Calculated properties

α-Ga2O3 (R-3c) with Ce on 1.56% of the Ga sites (6.5×10²⁰ cm⁻³), periodic array of neutral dopants, at the undoped r2SCAN lattice, no spin-orbit coupling by LAK on r2SCAN geometries (remark: not checked against measurements; dopant states pin the Fermi level, so the carrier count is an estimate) => calculated mean energy of the minority-spin in-gap impurity band above the valence band maximum 0.16 eV, calculated lowest energy of the in-gap impurity band in the minority-spin channel with respect to the valence band edge 0.14 eV, calculated E_top − E_VBM of the minority-spin in-gap impurity band 0.18 eV, occupied fraction of the minority-spin impurity band in the gap 100 %, proportion of the impurity-induced minority-spin gap states residing on cerium 7 %, projection of the spin-down (minority) in-gap impurity band onto the atoms adjacent to Ce 47 %
HfS2 (P-3m1) with P on 1.04% of the S sites (3.1×10²⁰ cm⁻³), layered bulk crystal, periodic neutral dopants, pristine r2SCAN+rVV10 cell, no SOC by TASK on r2SCAN+rVV10 geometries (remark: not checked against measurements) => calculated mean energy of the minority-spin in-gap impurity band above the valence band maximum 0.60 eV, calculated lowest energy of the in-gap impurity band in the minority-spin channel with respect to the valence band edge 0.58 eV, calculated E_top − E_VBM of the minority-spin in-gap impurity band 0.62 eV, occupied fraction of the minority-spin impurity band in the gap 0.0 %, proportion of the impurity-induced minority-spin gap states residing on phosphorus 37 %, projection of the spin-down (minority) in-gap impurity band onto the atoms adjacent to P 20 %
SiC (polytype 3C, space group F-43m, dopant Tl, Si-site dopant occupancy 6.25%, concentration 3.0×10²¹ cm⁻³), without spin-orbit coupling, periodic arrangement of neutral dopant atoms, undoped bulk r2SCAN cell dimensions by LAK on r2SCAN geometries (remark: not checked against measurements; its carriers are neither clearly free nor bound; the valence band edge is ill-defined) => calculated mean energy of the minority-spin in-gap impurity band above the valence band maximum 0.16 eV, calculated lowest energy of the in-gap impurity band in the minority-spin channel with respect to the valence band edge -0.09 eV, calculated E_top − E_VBM of the minority-spin in-gap impurity band 0.41 eV, occupied fraction of the minority-spin impurity band in the gap 71 %, proportion of the impurity-induced minority-spin gap states residing on thallium 16 %, projection of the spin-down (minority) in-gap impurity band onto the atoms adjacent to Tl 37 %
AlN (P63mc) at a doping level of 3.0×10²¹ cm⁻³ (6.25% substitution of Al by C), periodic array of neutral dopants, undoped r2SCAN lattice, site symmetry m, no SOC by HSE06 on r2SCAN geometries (remark: not checked against measurements) => calculated mean energy of the minority-spin in-gap impurity band above the valence band maximum 0.67 eV, calculated lowest energy of the in-gap impurity band in the minority-spin channel with respect to the valence band edge 0.40 eV, calculated E_top − E_VBM of the minority-spin in-gap impurity band 0.81 eV, occupied fraction of the minority-spin impurity band in the gap 100 %, proportion of the impurity-induced minority-spin gap states residing on carbon 2 %, projection of the spin-down (minority) in-gap impurity band onto the atoms adjacent to C 69 %